orthorhombic Al5Ga6Y (space group Cmmm, No. 65) / r2SCAN meta-GGA / Y 4d orbital occupancy per atom 2.4 / barycentre of the filled part of the Y 4d band referenced to the Fermi energy -2.67 eV / Ga 4s orbital occupancy per atom 1.2 / barycentre of the filled part of the Ga 4s band referenced to the Fermi energy -5.72 eV / Ga 4p orbital occupancy per atom 2.0 / barycentre of the filled part of the Ga 4p band referenced to the Fermi energy -4.01 eV
thomsenolite (NaCaAlF6·H2O) / r2SCAN meta-GGA / rate of change of the band gap with pressure 65.9 meV/GPa / calculated dE_g/d ln V -4.64 eV / calculated logarithmic volume derivative of the minimum direct bandgap -4.64 eV / inverse volume compressibility 70.4 GPa
monoclinic NbTe3 (space group P21/m, No. 11) / r2SCAN+rVV10 / nearest-neighbour Te–Te distance 2.78 Å / minimum niobium–tellurium bond distance d_min 2.84 Å
YCoO3 (space group Pnma) / r2SCAN+U / volume 10.2 Å3/atom